First-principles data

La6Ge3I5 (P-1), Se atom occupying an I lattice site (site 2 of 3), 1 of 10 replaced / PET-MAD-S 1.6 (machine-learned potential) / substitution energy: 0.07 eV
CsCaSbCl6(11-20) (P312), 10.5 Å thick layer / HSE / electron affinity: 3.17 eV
titanium trialuminide (TiAl3) (I4/mmm) / r2SCAN+D3(BJ)+SOC / density of states within about 0.4 eV of the Fermi level: 0.349 states/eV per atom
Co6Al5Ge (Cmmm) / PBEsol+DMFT / largest lasting moment of a d shell in the paramagnet: 0.242 μB / largest instantaneous moment of a d shell: 1.332 μB / mass enhancement of the quasiparticles: 1.515
indium monobismuthide (InBi) (P4/nmm), Si atom occupying a Bi lattice site, 12.5% Si-doped / GGA-PBEsol / density of states within about 0.4 eV of the Fermi level: 0.430 states/eV per atom
YScTe3(010) (P2_1/m), 6.3 Å thick layer / HSE / electron affinity: 3.99 eV
ordered Sn0.5Ge0.5O2(001) (Pmmm), 9.8 Å thick layer / PBEsol+D3(BJ) (remark: doubtful: it includes the strain energy of another functional's geometry) / surface energy: 1.43 J/m2
ScTiNi4Al2 (P4/mmm), Zr atom occupying a Ti lattice site, 1 of 4 replaced / r2SCAN+SOC / density of states within about 0.4 eV of the Fermi level: 0.646 states/eV per atom
BaScAsO5 (C2/c), neutral As vacancy, 32-atom cell / HSE / mean outward shift of the defect site's first shell of neighbours: 0.852 Å / largest shift of a host atom: 1.198 Å
ScGeTe(100) (P4/nmm), 9.6 Å thick layer / r²SCAN (remark: doubtful) / density of states within about 0.2 eV of the Fermi level: 0.506 states/eV per atom
Ca3HfPd4 (P4/mmm), neutral C interstitial, 32 atoms/cell / OFR2 / density of states within about 0.4 eV of the Fermi level: 0.472 states/eV per atom
NaBaHgBi (F-43m), (110) surface, 14.1 Å film / HISS+SOC / electron affinity: 2.90 eV
InAsF6(11-20) (R-3), 3.8 Å thick layer / GGA-PBEsol / electron affinity: 3.77 eV
SnPtGe (F-43m), neutral vacant Ge site, 24 atoms/cell / HSE / density of states within about 0.4 eV of the Fermi level: 0.291 states/eV per atom
HfRhPdSn (F-43m) / r2SCAN+SOC / density of states within about 0.2 eV of the Fermi level: 0.537 states/eV per atom / mean Fermi velocity: 4.065 10⁵ m/s
Zn8SSe4Te3 (Pm), neutral Te vacancy (site 2 of 3), 32-atom cell / HSE / computed widest gap near the Fermi level: 1.500 eV / computed gap between filled and empty levels: 1.500 eV
Sr3Al2Ge2, (010) surface slab, ~7 Å thick, outermost Al replaced by Sn / r²SCAN / work function: 3.43 eV
Sb3Te2 (R-3m), neutral Sb-on-Te antisite, 65-atom cell, Te-rich / GGA-PBEsol / formation energy: 0.48 eV
CsMg2Zn2As3 (Pmmm), Li atom occupying a Zn lattice site, 1 of 8 replaced / PET-OMAD-S (machine-learned potential) / substitution energy: -0.38 eV
CaO2 (Immm), (001) surface, 9.1 Å film / LDA / computed smallest direct gap: 2.046 eV
YScCSe(11-20) (R3m), 3.6 Å thick layer / r²SCAN / electron affinity: 2.23 eV
ordered InP0.5As0.5(100) (Pca2_1), 10.9 Å thick layer / r2SCAN+rVV10 / ionization energy: 5.16 eV
LiCa4B3N6 (Im-3m), neutral B vacancy, 28-atom cell / r2SCAN+SOC / net spin moment of the cell: 1 μB / largest spin moment on one atom: 0.325 μB / largest orbital moment on one atom, in size: 0.005 μB
chalcopyrite magnesium silicon diphosphide (I-42d), Pd atom occupying a Si lattice site, 1 of 16 replaced / GGA-PBEsol (remark: doubtful: the moment doesn't fit the electron count, so bands are partly filled on this k-mesh) / net spin moment of the cell: 1.518 μB / largest spin moment on one atom: 0.266 μB